{"formula": "ordered Ti5Ge1.5Si1.5", "sg": "P-62m", "xc": "DFT (r2SCAN)", "modulus of elasticity in shear [GPa]": 96, "Young's modulus (Y) [GPa]": 235}
{"formula": "L21 InPt2Sc(111)", "xc": "DFT (r2SCAN)", "electron work function [eV]": 4.5}
{"formula": "Ag8Bi7F32Ti", "sg": "I4/mmm", "xc": "r2SCAN0", "density ρ [g/cm3]": 7.03, "energy above the lowest-energy combination of other phases [meV/atom]": 60}
{"formula": "LaSiTe3", "sg": "R-3", "xc": "DFT (r2SCAN)", "density ρ [g/cm3]": 4.82, "energy above the lowest-energy combination of other phases [meV/atom]": 74, "cohesive energy [eV atom⁻¹]": 4.03}
{"formula": "Al2GeTe", "sg": "I-42d", "xc": "DFT (r2SCAN)", "density ρ [g/cm3]": 3.95, "energy above the lowest-energy combination of other phases [meV/atom]": -5, "cohesive energy [eV atom⁻¹]": 3.60}
{"formula": "Cu2CdO4", "sg": "I41/a", "case": "(110) surface, slab: large", "xc": "the study of adsorption in HSE06 (starting from r2SCAN's structures)", "energy of adsorption of OH from the Heyd–Scuseria–Ernzerhof (HSE06) functional [eV]": 0.87}
{"formula": "TaWTe4", "sg": "Pmn21", "xc": "r2SCAN+D4", "formation energy [eV atom⁻¹]": -0.3}
{"formula": "Cu6Zn3Sn3Se4S8", "sg": "Cm", "case": "neutral Se vacancy", "xc": "hybrid DFT (HSE06)", "vacancy-induced change in total magnetic moment [μB]": 0.00}
{"formula": "GeSbSe", "sg": "C2/m", "xc": "r2SCAN+D4", "mean atomic volume [Å³ per atom]": 29}
{"formula": "Rb2UO4", "sg": "I4/mmm", "xc": "hybrid DFT (HSE06)", "calculated VBM–CBM gap [eV]": 3.8}
{"formula": "Ag5Ga2", "sg": "C2/c", "xc": "r2SCAN+rVV10", "mean atomic volume [Å³ per atom]": 17}
{"formula": "Al8FeHo2", "sg": "P4/mmm", "xc": "DFT (r2SCAN)", "remark": "4f moments left out", "site magnetic moment (max.) [μB]": 1.66, "μ_0M [T]": 0.00, "absolute DOS spin polarization at E_F [%]": 0.00, "ferromagnetic stabilization energy relative to the lowest competing magnetic order [meV per magnetic atom]": -111}